First-principles data

HSE06+D3(BJ) gives the sulfur vacancy with an added fluorine atom near the interface of amorphous HfO<sub>2</sub> deposited on monolayer WS<sub>2</sub> (1.5 Å from interface 1, on the WS<sub>2</sub> monolayer side) (remark: one site in one model; a metastable level; this method missed its lab check) a 0/-1 transition energy above the valence-band top of single-layer WS<sub>2</sub> of 1.80 eV.